{"formula": "diamond (carbon)", "case": "substitutional sulfur next to a carbon interstitial (S_C–C_i), charge +1, spin 1/2, about C1 symmetry, nucleus: C with 4 C at 1.50 to 1.56 Å, 2.19 Å from the atom with the most spin", "xc": "HSE", "smallest-magnitude principal value of the ¹³C hyperfine tensor [MHz]": 41.6, "middle principal component of the carbon-13 HFC tensor (ordered by magnitude) [MHz]": 42.2, "A(¹³C) principal value (largest in magnitude) [MHz]": 53.6, "core-polarization contribution to the ¹³C isotropic hyperfine coupling constant [MHz]": -2.55}